Formula & Symmetry & Functional & Result \\
\hline
Li2MgGeSe2S2 & C2 & PET-OMat-S+D3(BJ) (machine-learned potential) & shear modulus (VRH average) 15.74 GPa; Hill-averaged Young's modulus 41.78 GPa; highest Γ-point phonon frequency of the simulation cell 420.2 1/cm; ΔH_mix relative to Li2MgGeS4 (I-4) and Li2MgGeSe4 (I-4) 4.063 meV per atom; Poisson's ratio (Voigt–Reuss–Hill average) 0.328; longitudinal wave speed c_L in a polycrystal 4.404 km/s \\
CdMgS6Si2 & R3, No. 146 & MACE-MPA-0 (machine-learned potential) & shear modulus (VRH average) 26.49 GPa; Hill-averaged Young's modulus 70.69 GPa; highest Γ-point phonon frequency of the simulation cell 402.3 1/cm; ΔH_mix relative to MgSiS3 (R-3) and CdSiS3 (R-3) 4.359 meV per atom; Poisson's ratio (Voigt–Reuss–Hill average) 0.334; longitudinal wave speed c_L in a polycrystal 5.584 km/s \\